Q: What does HSE06 ΔSCF on r2SCAN+rVV10 geometries give for an O atom (in ClMoO2; bonded to Mo) of the adsorbed product of the step MoO2Cl2 → MoO2Cl* + Cl* on unfunctionalized (10-10) face of ZnO in the wurtzite structure (adsorbate coverage of 0.75 per nm²) (remark: not checked against measurements; the product may have lower forms; less sure, as electrons probably drifted into a level that the hole pulls down)?
A: The core-level O 1s binding-energy shift (relative to O bonded to Mo in gaseous MoO2Cl2) is -1.76 eV.

Q: What does HSE06 ΔSCF on r2SCAN geometries give for an O atom (neighbours Zn at 1.92 Å (which has 4 O), Zn at 2.08 Å (4 O), In at 2.17 Å (6 O), In at 2.24 Å (5 O); 1.94 Å from the defect) at an O vacancy (charge +2; the missing O was bonded to 2 In and 1 Zn; nearest metals Zn at 2.0 Å, In at 2.3 Å, In at 2.6 Å, Ga at 3.2 Å and Zn at 3.3 Å) in amorphous oxide with a metal composition of In:Ga:Zn = 3:1:2 (remark: not checked against measurements; a learned potential made the glass; without the cell's charged background, about 0.2 eV higher per unit of positive charge)?
A: The core-level O 1s binding-energy shift (relative to its element's mean in the defect-free film) is 0.57 eV.

Q: What does HSE06 ΔSCF on r2SCAN geometries give for an O atom (of a hydroxyl; neighbours Zn at 2.03 Å (which has 4 O), Zn at 2.07 Å (4 O), In at 2.27 Å (6 O); H at 0.988 Å; 0.99 Å from the defect) at interstitial H (charge +1; as a hydroxyl; nearest metals Zn at 2.2 Å, Zn at 2.5 Å, Zn at 2.5 Å, In at 2.7 Å and Zn at 3.1 Å) in amorphous oxide with a metal composition of In:Ga:Zn = 1:1:2 (remark: a learned potential made the glass; without the cell's charged background, about 0.2 eV higher per unit of positive charge)?
A: The core-level O 1s binding-energy shift (relative to its element's mean in the defect-free film) is 1.68 eV.

Q: What does HSE06 ΔSCF on r2SCAN geometries give for an O atom (neighbours Zn at 2.05 Å (which has 6 O), In at 2.11 Å (5 O), In at 2.15 Å (5 O), In at 2.25 Å (6 O)) in amorphous oxide with a metal composition of In:Ga:Zn = 4:1:1 (defect-free, melt-quenched sample 1) (remark: not checked against measurements; a learned potential made the glass)?
A: The core-level O 1s binding-energy shift (relative to its element's mean in the defect-free film) is -0.32 eV.

Q: What does HSE06 ΔSCF on r2SCAN+rVV10 geometries give for an O atom (bonded to H and C) of intact adsorbed acetic acid on pristine p(2×2)-reconstructed Si(100) with buckled dimers (adsorbate coverage of 0.85 per nm²) (remark: not checked against measurements)?
A: The core-level O 1s binding-energy shift (relative to O bonded to H and C in gaseous AcOH) is -3.03 eV.

Task: estimate the PBEsol ΔSCF on r2SCAN geometries result for an O atom (bonded to 2 Si at 1.62 to 1.63 Å with an angle of 126°; 4.2 Å into the amorphous SiO2 from the electrode's outer plane) in a stack of amorphous SiO2 film with Mo(110) top and bottom electrodes and 1.8 × 10¹⁴ cm⁻² of extra oxygen (remark: atoms' shifts narrowly missed their lab check; one small model of the interface; the stack has a lower, rebuilt form; the shift's zero is unsure by a few tenths of an eV).
Answer: core-level O 1s binding-energy shift (relative to the mean line 3 to 5.5 Å from the metal in the amorphous SiO2) 0.08 eV, initial-state part of the O 1s shift (relative to the mean line 3 to 5.5 Å from the metal in the amorphous SiO2) -0.28 eV and final-state (screening) part of the O 1s shift (relative to the mean line 3 to 5.5 Å from the metal in the amorphous SiO2) 0.36 eV

Task: estimate the HSE06 ΔSCF result for an O atom (bonded to 2 Si at 1.62 to 1.63 Å with an angle of 133°; 1.6 Å into the amorphous SiO2 from the SiO2/HfO2 interface nearest the channel's upper face) in a stack of HfO2/N-incorporated SiO2 on (001) silicon (remark: atoms' shifts narrowly missed their lab check; one small model of the interface).
Answer: core-level O 1s binding-energy shift (relative to the mean line inside the amorphous SiO2 on the channel's upper face) 0.04 eV

Task: estimate the PBEsol ΔSCF on r2SCAN geometries result for substitutional Al on the Si site in sinoite (Si2N2O) (charge -1, atom: O with 1 Si at 1.58 Å and 1 Al at 1.72 Å, 1.7 Å from the defect) (remark: such values missed their lab check).
Answer: core-level O 1s binding-energy shift (relative to the perfect crystal) -1.73 eV

Task: estimate the r2SCAN ΔSCF result for an O atom (neighbours Zn at 1.96 Å (which has 5 O), In at 2.11 Å (6 O), In at 2.13 Å (3 O); 3.06 Å from the defect) at an O vacancy holding one H (charge -1; as H on metal; the missing O was bonded to 3 In and 1 Zn; nearest metals In at 1.7 Å, In at 2.0 Å, In at 2.3 Å, In at 3.5 Å and In at 3.9 Å) in amorphous oxide with a metal composition of In:Ga:Zn = 10:1:1 (remark: not checked against measurements; a learned potential made the glass; it may ionize in a larger cell; metals trap two of the electrons, and in HSE06 such forms are almost never as stable as charge +1; without the cell's charged background, about 0.2 eV higher per unit of positive charge).
Answer: core-level O 1s binding-energy shift (relative to its element's mean in the defect-free film) -0.32 eV

Task: estimate the r2SCAN ΔSCF on HSE06 geometries result for an O atom (bonded to 1 Si at 1.61 Å and 3 Y at 2.33 to 2.79 Å; at the interface) in a stack of amorphous Y2O3/amorphous SiO2 heterostructure (remark: atoms' shifts narrowly missed their lab check; one small model of the interface).
Answer: core-level O 1s binding-energy shift (relative to the mean line inside the amorphous Y2O3) 2.25 eV

Task: estimate the PBEsol ΔSCF on HSE06 geometries result for an O atom (bonded to 3 Hf at 2.04 to 2.09 Å; 5.0 Å into the amorphous HfO2 from the interface) in a stack of HfO2 film on the In-terminated InP(001) substrate (remark: atoms' shifts narrowly missed their lab check; one small model of the interface).
Answer: core-level O 1s binding-energy shift (relative to the mean line inside the amorphous HfO2) -0.04 eV, initial-state part of the O 1s shift (relative to the mean line inside the amorphous HfO2) -0.10 eV and final-state (screening) part of the O 1s shift (relative to the mean line inside the amorphous HfO2) 0.06 eV

Task: estimate the PBEsol ΔSCF on HSE06 geometries result for an O atom (bonded to 1 Si at 1.66 Å and 3 Ga at 2.05 to 2.21 Å; 1.3 Å into the β-Ga2O3 from the interface) in a stack of non-crystalline SiO2 on the (-201) plane of beta-phase Ga2O3 (remark: atoms' shifts narrowly missed their lab check; one small model of the interface).
Answer: core-level O 1s binding-energy shift (relative to the mean line inside the β-Ga2O3) 1.07 eV, initial-state part of the O 1s shift (relative to the mean line inside the β-Ga2O3) 0.76 eV and final-state (screening) part of the O 1s shift (relative to the mean line inside the β-Ga2O3) 0.31 eV

Q: What does r2SCAN ΔSCF on r2SCAN+rVV10 geometries give for an O atom (in C6H15O3Si; bonded to C and Si; accepting an H bond from O; one of 2 alike) of the adsorbed product of the step O-H* + Si(OEt)4 → O-Si(OEt)3* + EtOH on non-crystalline InGaZnO4 carrying 6.9 OH per nm² of surface (adsorbate coverage of 0.86 per nm²) (remark: not checked against measurements; one small patch, and a learned potential made the glass; the surface is metastable, as it has a lower form; the product may have lower forms)?
A: The core-level O 1s binding-energy shift (relative to O bonded to C and Si in gaseous Si(OEt)4) is -0.43 eV, the initial-state part of the O 1s shift (relative to O bonded to C and Si in gaseous Si(OEt)4) is 0.46 eV and the final-state (screening) part of the O 1s shift (relative to O bonded to C and Si in gaseous Si(OEt)4) is -0.89 eV.

Task: estimate the LAK ΔSCF on r2SCAN geometries result for an O atom (of a hydroxyl; neighbours In at 2.18 Å (which has 6 O), In at 2.19 Å (6 O), In at 2.27 Å (5 O); H at 0.984 Å; 0.98 Å from the defect) at interstitial H (charge +1; as a hydroxyl; nearest metals In at 2.3 Å, In at 2.5 Å, In at 2.6 Å, Ga at 2.6 Å and In at 3.2 Å) in amorphous In-Ga-Zn oxide (In:Ga:Zn = 5:1:3) (remark: a learned potential made the glass; without the cell's charged background, about 0.2 eV higher per unit of positive charge).
Answer: core-level O 1s binding-energy shift (relative to its element's mean in the defect-free film) 2.19 eV

Q: What does r2SCAN ΔSCF give for Al on Sc's site in cubic Sc2O3 in Ia-3 (charge 0, on the Sc site with 6 O at 2.12 Å, atom: O with 1 Al at 1.97 Å and 3 Sc at 2.10 to 2.16 Å, 2.0 Å from the defect) (remark: such values missed their lab check)?
A: The core-level O 1s binding-energy shift (relative to the perfect crystal) is -0.02 eV, the initial-state part of the O 1s shift (relative to the perfect crystal) is -0.15 eV and the final-state (screening) part of the O 1s shift (relative to the perfect crystal) is 0.13 eV.

Q: What does LAK ΔSCF on r2SCAN geometries give for an O atom (neighbours Zn at 1.88 Å (which has 4 O), Zn at 1.91 Å (4 O), Zn at 1.95 Å (5 O); 2.32 Å from the defect) at an O vacancy (charge 0; the missing O was bonded to 2 Ga and 2 Zn; nearest metals Ga at 1.4 Å, Ga at 1.6 Å, Zn at 2.1 Å, Zn at 2.6 Å and Ga at 3.4 Å) in amorphous Ga-Zn mixed oxide with a molar Ga-to-Zn ratio of 2:1 (remark: not checked against measurements; a learned potential made the glass)?
A: The core-level O 1s binding-energy shift (relative to its element's mean in the defect-free film) is -1.37 eV.

Task: estimate the LAK ΔSCF on r2SCAN geometries result for an O atom (of a hydroxyl; neighbours In at 2.23 Å (which has 6 O), In at 2.26 Å (6 O), In at 2.29 Å (6 O); H at 0.973 Å; 0.97 Å from the defect) at interstitial H (charge -1; as a hydroxyl; nearest metals In at 2.7 Å, In at 2.9 Å, In at 2.9 Å, In at 3.0 Å and In at 3.2 Å) in amorphous In2O3 (remark: a learned potential made the glass; the structure isn't a minimum in HSE06; it may ionize in a larger cell; metals trap two of the electrons, and in HSE06 such forms are almost never as stable as charge +1; includes a lasting rearrangement of the glass; without the cell's charged background, about 0.2 eV higher per unit of positive charge).
Answer: core-level O 1s binding-energy shift (relative to its element's mean in the defect-free film) 1.53 eV

Q: What does HSE06 ΔSCF give for an O atom (bonded to 3 Hf at 2.04 to 2.21 Å; 5.0 Å from the defect's centre; 4.3 Å into the amorphous HfO2 from the interface) at an O vacancy (charge +1; spin moment 1 μB; 1.7 Å into the amorphous HfO2 from the interface) in a stack of amorphous HfO2/amorphous Al2O3 heterostructure (remark: atoms' shifts narrowly missed their lab check; one small model of the interface; the mean of any spin-split line; includes a wider rearrangement of the stack; the carrier is trapped on other atoms nearby)?
A: The core-level O 1s binding-energy shift (relative to the same atom without the defect) is 1.11 eV.

Task: estimate the r2SCAN ΔSCF result for substitutional Al on the Ti site neighboring interstitial H in anatase TiO2 in I4_1/amd, no. 141 (charge 0, atom: O with 1 H at 0.98 Å, 1 Al at 1.96 Å and 2 Ti at 2.10 to 2.22 Å, 1.0 Å from the defect) (remark: such values missed their lab check).
Answer: core-level O 1s binding-energy shift (relative to the perfect crystal) 1.79 eV, initial-state part of the O 1s shift (relative to the perfect crystal) 0.64 eV and final-state (screening) part of the O 1s shift (relative to the perfect crystal) 1.15 eV

Task: estimate the PBEsol ΔSCF on r2SCAN+rVV10 geometries result for an O atom (bonded to H and C; donating an H bond to O) of intact adsorbed acetylacetone (enol) on Mo(110), with half a layer of O in threefold hollows (2×1) (coverage 0.89 per nm²) (remark: not checked against measurements; at best metastable, as a reacted form is lower).
Answer: core-level O 1s binding-energy shift (relative to O bonded to H and C in gaseous Hacac, after adding the adsorbate-free surface's work function) -0.78 eV

Task: estimate the HSE06 ΔSCF result for an O atom (bonded to 4 Hf at 2.02 to 2.50 Å; 4.2 Å into the amorphous HfO2 from the interface) in a stack of amorphous HfO2 on an amorphous SiO2 substrate (structural model 2) (remark: atoms' shifts narrowly missed their lab check; one small model of the interface).
Answer: core-level O 1s binding-energy shift (relative to the mean line inside the amorphous HfO2) 0.39 eV

Task: estimate the r2SCAN ΔSCF result for an O atom (neighbours In at 2.12 Å (which has 5 O), In at 2.14 Å (5 O), In at 2.16 Å (6 O), In at 2.34 Å (7 O)) in amorphous In-Ga oxide (In:Ga = 3:1) (defect-free, quenched sample 1) (remark: not checked against measurements; a learned potential made the glass).
Answer: core-level O 1s binding-energy shift (relative to its element's mean in the defect-free film) -0.18 eV

Task: estimate the r2SCAN ΔSCF result for an O atom (neighbours Ga at 1.88 Å (which has 5 O), Ga at 1.92 Å (5 O), Ga at 1.96 Å (5 O)) in Ga2O3 in the amorphous phase (defect-free, melt-quenched sample 4) (remark: not checked against measurements; a learned potential made the glass).
Answer: core-level O 1s binding-energy shift (relative to its element's mean in the defect-free film) -0.43 eV

Task: estimate the HSE06 ΔSCF on r2SCAN geometries result for an O atom (neighbours Zn at 1.95 Å (which has 4 O), In at 2.03 Å (6 O), In at 2.06 Å (5 O); 2.58 Å from the defect) at interstitial H (charge -1; as H on metal; nearest metals Ga at 1.6 Å, In at 2.1 Å, Ga at 2.9 Å, Ga at 3.3 Å and Ga at 3.7 Å) in amorphous oxide with a metal composition of In:Ga:Zn = 2:1:1 (remark: not checked against measurements; a learned potential made the glass; usually not the lowest form at this charge; includes a lasting rearrangement of the glass; without the cell's charged background, about 0.2 eV higher per unit of positive charge).
Answer: core-level O 1s binding-energy shift (relative to its element's mean in the defect-free film) -0.55 eV